Zr2BrCl (space group R3m), temperature: 900, doping: 20 by scattering in proportion to the density of states in r2SCAN with spin-orbit coupling -> n-type Seebeck coefficient S (n = 10²⁰ cm⁻³, T = 900 K, scattering rate ∝ DOS) 76 uV/K, thermopower at p = 10²⁰ cm⁻³ and T = 900 K with a scattering rate proportional to the density of states 70 uV/K